DFT results

According to PET-OMat-S+D3(BJ) (machine-learned potential), a 2D form of H2P2ZrO6 in P-3 (2-layer-thick film) has a cleavage energy of 0.4 J/m².

According to DFT-HSE06, MoAs(11-20) surface in P-6m2 (6.6 Å thin film) (remark: doubtful: it includes the strain energy of another functional's geometry) has a surface energy γ of 2.1 J/m².

At the DFT-r2SCAN level, In2SiS in P-4m2 shows a second-order elastic constant C44 of 34.47 GPa, a Voigt-Reuss-Hill Poisson ratio ν_VRH of 0.292, a longitudinal sound velocity v_l (polycrystalline) of 4.512 km s⁻¹, a transverse acoustic velocity v_T in polycrystalline form of 2.446 km s⁻¹ and a θ_D from elastic constants of 270.2 K.

At the DFT-r2SCAN level, Fe6CoGe in C2/m shows an a-axis lattice constant of 7.022 angstrom, a lattice parameter b of 4.053 angstrom, a unit-cell edge length c of 7.056 angstrom, a crystallographic density D_x of 8.187 g cm⁻³, a ⟨d_NN⟩ of 2.450 angstrom and an average distance from Fe to its 8 nearest neighbors of 2.487 angstrom.

According to MACE-MPA-0+D3(BJ) (machine-learned potential), neutral Va_O (next to 1 Ge and 2 Hf) in Hf2SnGeO8 in P2/m (24-atom cell, chemical potentials of the pure elements) has a defect formation enthalpy ΔH_f of 5.5 eV.

At the DFT-HSE06 level, Ti6CrGa5(001) surface in Immm (18.0 Å thin film) shows a near-Fermi-level density of states (DOS, window half-width ≈ 0.2 eV) of 0.658 states/eV per atom.

At the r2SCAN+SOC level, the (100) surface of ScHfTi2Sb2 in I4mm (5.9 Å film) (remark: doubtful: it includes the strain energy of another functional's geometry) shows a surface energy γ of 1.6 J/m².

At the DFT-PBEsol level, CaYS2(11-20) surface in P6_3/mmc (7.7 Å thin film) shows a near-Fermi-level density of states (DOS, window half-width ≈ 0.2 eV) of 0.550 states/eV per atom.